Simulation summary

When BaAg2BiP [P4/nmm] is calculated with r2SCAN+rVV10 (remark: metallic, and in good metals electrons carry most of the heat), the bulk over shear modulus is 2.42, the longitudinal sound speed is 3.51 km/s, the transverse sound speed is 1.81 km/s, the mean sound speed is 2.03 km/s, the Debye temperature is 207 K and the minimum lattice thermal conductivity is 0.47 W/(m K).
We ran r2SCAN+rVV10 on K3Y3ZrTe8 [R-3m] and found that its electrons per atom (filled shells, Te 5p) is 4.8 and its band centre from the valence band top (filled shells, Te 5p) is -1.92 eV.
When TaPtTe5 [Cmcm] is calculated with HSE, the theoretical band gap with spin-orbit coupling is 0.00 eV.
We ran r²SCAN on Rh4Pt3 [Imm2] and found that its states at the Fermi level is 1.49 per eV per atom.
We ran r2SCAN+rVV10 shifted to the HSE06 gap on C8H7KS2 [P21/c] and found that its onset of direct absorption at 1 per μm is 2.82 eV, its theoretical onset above band gap is 0.08 eV, its onset of direct absorption at 10 per μm is 3.44 eV, its direct absorption at 589 nm is 0.00 per μm and its efficiency of an ideal solar cell 0.5 μm thick by direct absorption is 6.3 %.
When Na2HPO4 [P21] is calculated with r²SCAN, the electron density of states mass is 0.51 m_e, the effective density of conduction states at 300 K is 9e+18 per cm³, the distance to the next conduction band is 2.94 eV, the hole mass is 14 m_e, the hole density of states mass is 17 m_e and the effective density of valence states at 300 K is 1.7e+21 per cm³.
We ran r2SCAN+rVV10 on C6H12N2O5 [C2/c] and found that its electrons per atom (filled shells, C 2p) is 2.4, its band centre from the valence band top (filled shells, C 2p) is -5.24 eV, its electrons per atom (filled shells, H 1s) is 0.6, its band centre from the valence band top (filled shells, H 1s) is -5.51 eV, its electrons per atom (filled shells, O 2p) is 4.5 and its band centre from the valence band top (filled shells, O 2p) is -3.34 eV.
We ran r²SCAN on HfZrPt2Cu2In2 [P-4m2] and found that its wavelength (dip in reflectance) is 460 nm and its reflectance (dip in reflectance) is 41 %.
When C8H6BrN [P-1] is calculated with HSE, the theoretical least direct gap is 4.53 eV and the theoretical band gap with spin-orbit coupling is 4.40 eV.
When PbN3Cl [P21/m] is calculated with r²SCAN, the formation energy is -0.14 eV/atom.
We ran r2SCAN+rVV10 on RuHg2Br8 [P-1] and found that its hole density of states mass is 10 m_e, its effective density of valence states at 300 K is 8e+20 per cm³ and its distance to the next valence band of its spin is 0.05 eV.
When Sn4PtPd2 [C2/m] is calculated with r²SCAN, the formation energy is -0.42 eV/atom.
When GaIn4Zn [I422] is calculated with r²SCAN, the quadrupole coupling size (In) is 26.5 MHz, the highest NQR line (In) is 4.23 MHz, the field gradient Vzz (Ga) is -0.82 ×10²¹ V/m², the field gradient's asymmetry (Ga) is 0.00, the quadrupole coupling size (Ga) is 3.39 MHz and the highest NQR line (Ga) is 1.69 MHz.
We ran r²SCAN on IrMoTi2 [P4/mmm] and found that its quadrupole coupling size (Mo) is 2.81 MHz and its highest NQR line (Mo) is 0.843 MHz.
When Mg6ZrBi [Amm2] is calculated with r²SCAN, the plasma frequency is 2.30 eV, the rms Fermi velocity is 3.58 ×10⁵ m/s, the resistivity times mean free path is 36.4 ×10⁻¹⁶ Ω m², the lowest plasma frequency is 1.88 eV, the highest plasma frequency is 2.52 eV and the resistivity times mean free path along best axis is 31.2 ×10⁻¹⁶ Ω m².
When SnGa4Au3Ba2 [P-4m2] is calculated with r²SCAN, the volume is 23.4 Å³/atom.
When AuZr2P [R-3m] is calculated with r²SCAN, the colour CIELAB (L*) is 73, the colour CIELAB (a*) is 2, the colour CIELAB (b*) is 3 and the colour CIELAB (C*) is 4.
When Rh3PtAg3O8 [C2/m] is calculated with r²SCAN, the elastic constant (C46) is 2.1 GPa.
We ran r²SCAN on Pd2Y7Te2 [Imm2] and found that its net spin moment (with spin-orbit coupling) is 0.99 μB per formula unit.
We ran r²SCAN on Rh3TaLa2As4 [P-4m2] and found that its electrons per atom (filled shells, La 5d) is 2.1, its band centre from the Fermi level (filled shells, La 5d) is -2.87 eV, its electrons per atom (filled shells, La 4f) is 0.2, its band centre from the Fermi level (filled shells, La 4f) is -1.90 eV, its electrons per atom (filled shells, Ta 5d) is 4.0 and its band centre from the Fermi level (filled shells, Ta 5d) is -2.45 eV.
When PdZrSc [P4mm] is calculated with r²SCAN, the mean Bader basin volume (Sc) is 12.0 Å³, the mean Bader basin volume (Zr) is 22.4 Å³ and the mean Bader basin volume (Pd) is 24.9 Å³.
When Zn3Pt2Ba [Cmcm] is calculated with r²SCAN, the nearest neighbours (Pt–Zn) is 2.56 Å, the nearest neighbours (Zn–Zn) is 2.59 Å and the nearest neighbours (Ba–Zn) is 3.30 Å.
We ran r²SCAN on MgAu3In [P21/m] and found that its reflectance (450 nm) is 68 %, its reflectance (550 nm) is 75 %, its reflectance (633 nm) is 76 % and its reflectance (650 nm) is 76 %.
When Al2AuPd2 [Cmc21] is calculated with r²SCAN, the states at the Fermi level is 0.32 per eV per atom.